Calculated properties

At the DFT-PBEsol level, Ni interstitial migration in α-beryllium monoxide (path: the lowest for long-range travel within one plane, charge 0) (remark: not checked against measurements) shows a diffusion barrier of 0.42 eV.
According to HSE06-D3//r²SCAN+rVV10, O<sub>3</sub> adsorbed on bare tetragonal SrTiO<sub>3</sub>(001) with TiO<sub>2</sub> termination (associative (non-dissociative) adsorption at 0.83 nm⁻²) (remark: the program warned about an electronic state; the gap nearly closes, so it's sensitive to the cell and method; the real surface's reconstruction is left out) has an adsorption energy (negative if bound) of -0.42 eV.
According to LC-ωPBE-D3(BJ)/SMD//B3LYP-D4, aqueous-phase Si–H bond scission by H2O with NH<sub>3</sub> assistance in the Si model cluster Si(SiH<sub>3</sub>)<sub>2</sub>F-H (associative pathway, 3 additional explicit waters, etchant concentration 1 mol/L) (remark: this method missed its lab check) has a Gibbs free energy of activation ΔG‡ at 25 °C for the greatest climb from the reactants or any previously reached minimum of 54.2 kJ/mol and a base-10 logarithm of the per-bond Eyring rate in s⁻¹ at 25 °C and an etchant concentration of 1 mol L⁻¹ of 3.3.
According to DFT-r2SCAN, vacancy-compensated antipolar Pbca-Hf<sub>0.5</sub>Zr<sub>0.5</sub>O<sub>2</sub> (3.12 cation% Al, 3.12 cation% Sc, 1.56% of O sites vacant) (fully relaxed Hf<sub>15</sub>Zr<sub>15</sub>AlScO<sub>63</sub> supercell, one special quasi-random structure) (remark: not checked against measurements) has an energy referenced to the polar Pca21 structure of -7.6 meV per formula unit.
According to ωB97M-V/SMD//B3LYP-D4 with 12 explicit outer waters plus a DLPNO-CCSD(T) correction found without them, the aqueous half-reaction [SbF4(OH)2]⁻ + 2 H⁺ + 2 e⁻ ⇌ [SbF4(H2O)]⁻ + H2O (remark: the method's mean absolute error on like measurements is 0.08 V) has an E° vs SHE of 0.49 V.
At the DFT-r2SCAN level, a nearest-neighbor As<sub>N</sub>–P<sub>N</sub> pair in hexagonal gallium mononitride (charge +1, C1 symmetry, local vibrational mode: the 2nd highest of 3, in a phonon gap) (remark: its lab check passed, but had no case like this) shows a harmonic vibrational frequency of 469 cm^-1.
At the r²SCAN+rVV10 level, one N2 molecule in amorphous CaMgSi<sub>2</sub>O<sub>6</sub> network (most stable site in a single supercell, center 2.26 Å from the nearest unperturbed host atom, shortest guest–host distance d(N–O) = 2.43 Å) (remark: not checked against measurements; a learned potential made the glass) shows a binding energy of the dissolved species in the host (free gas as zero, negative if bound) of 0.49 eV and a solution-energy zero-point correction ΔE<sub>ZPE</sub> of 0.07 eV.
According to DD-r²SCAN, a vanadium substitutional on Hf in zircon-type hafnium(IV) silicate (μ<sub>tot</sub>(q = +1) = 0 μB, μ<sub>tot</sub>(q = 0) = 1 μB) (remark: such values missed their lab check) has a vertical emission energy for radiative electron capture at charge state +1 of 6.25 eV, a vertical defect-to-conduction-band transition energy, initial charge 0 of 8.05 eV, a vertical emission energy for radiative hole capture at charge state 0 of 0.54 eV and a vertical optical transition energy for hole ionization at q = +1 of 2.33 eV.
At the r²SCAN+rVV10 level, the reaction B2H6 → H* + B2H5* (dissociative adsorption) on bare Al(111) (1.10 nm² cell) shows a TS bond length of the B–H bond that is cleaved of 1.63 Å and a lower-bound estimate of the transition structure's imaginary frequency of 540 cm^-1.
At the DFT-HSE06 level, a Be<sub>Ga</sub> center in beta-gallium sesquioxide (charge +1, spin 1, on the Ga site with 4 O at a mean 1.84 Å, about C1 symmetry, nucleus: Ga with 4 O at 1.83 to 1.87 Å, 5.13 Å from the atom with the most spin) (remark: a lower, rearranged state exists; the isotropic part lacks core polarization) shows a ⁶⁹Ga isotropic hyperfine coupling of -12.6 MHz and a ⁶⁹Ga anisotropic hyperfine parameter b (A∥ = a + 2b) of 0.32 MHz.
According to HSE06 ΔSCF, an N atom (bonded to 1 N at 1.26 Å and 2 Ga at 2.02 to 2.08 Å; 1.6 Å from the defect's centre; 5.7 Å into the GaN from the interface at the N face (000-1) of GaN) at a Ga vacancy (charge +3; 4.2 Å into the GaN from the interface at the N face (000-1) of GaN) in a stack of Al<sub>2</sub>O<sub>3</sub>/GaN(0001) stack (remark: atoms' shifts narrowly missed their lab check; one small model of the interface; the glass has partly ordered; atoms move off their sites; not converged with the cell's size) has a ΔE<sub>B</sub>(N 1s) relative to the same atom in the defect-free system of 2.64 eV.
According to harmonic transition-state theory on r²SCAN+rVV10//rev-vdW-DF2, the step SiCH₃* + H* → CH₄* + Si* on the (111) facet of Pt (remark: the same calculation in rev-vdW-DF2 missed its lab check on barriers) has a log10 of the forward rate constant in s⁻¹ at 200 °C, per site at unit coverages of -11.7, a log10 of the forward rate constant in s⁻¹ at 300 °C, per site at unit coverages of -7.4, a log10 of the forward rate constant in s⁻¹ at 400 °C, per site at unit coverages of -4.4 and a log10 of the site-normalized backward rate constant in s⁻¹ at unit coverages, 300 °C of 0.4.
At the r²SCAN+rVV10 on rev-vdW-DF2 geometries level, an ordered monolayer of the carboxylic acid C12H24O2 (R-COOH → RCOO* + ½ H2, R = undecyl) on unmodified iridium (111) (5.24 × 10¹⁴ molecules/cm², 1 per cell) (remark: not checked against measurements; a thicker slab probably binds a little more strongly) shows a per-molecule reaction energy ΔE<sub>r</sub> (from the uncoated surface and gaseous reactant, ΔE<sub>r</sub> < 0 favorable) of -1.71 eV.
According to DFT-PBEsol, the band of the symmetric Mo-O stretch of O bonded to Mo (one mode per cell) at the reacting site after the step O-H* + MoO2Cl2 → O-MoO2Cl* + HCl on Si(111) slab bearing a single chemisorbed OH on every top-layer atom (supercell cross-section 1.2 nm²) (remark: not checked against measurements; an idealized termination; the product may have lower forms) has an infrared intensity I<sub>⊥</sub> (per cell, field perpendicular to the surface plane) of 0.0 km/mol.
At the LC-ωPBE-D3(BJ)/SMD//B3LYP-D4 level, the combined attack of HF(aq) and H<sub>3</sub>O⁺(aq) that cleaves the Si–N bond in silicon nitride modeled as the cluster Si(NH<sub>2</sub>)<sub>3</sub>-NHSiF<sub>3</sub> (reactants plus 3 explicit H2O, preformed etchant complex conc. 1 M, associative mechanism) (remark: this method missed its lab check; no saddle was found, so a constrained structure stands in for it) shows a first transition-state Gibbs energy referenced to infinitely separated reactants (silicon–fluorine bond formation and 2 hydrogen transfers, 25 °C) of -16.7 kJ/mol.
At the RPBE//rev-vdW-DF2 level, Al(CH<sub>3</sub>)<sub>2</sub>_ads + RhCl(CO)<sub>2</sub>_ads → Al(CH<sub>3</sub>)<sub>2</sub>Cl_ads + Rh(CO)<sub>2</sub>_ads over Rh(211) (remark: further bonds break past the saddle) shows a reaction barrier referenced to the separately adsorbed reactants of 0.35 eV.